| compound | system | theory | max. Cl-Si bond length (adsorbate) [Å] | d_Si–H of the adsorbed species [Å] |
|---|---|---|---|---|
| SiHCl3 adsorbed on the Si-terminated C54-TiSi2(111) surface precovered with 8.8 Si atoms/nm² | surface cell area 1.36 nm² | rev-vdW-DF2 | 2.05 | 1.48 |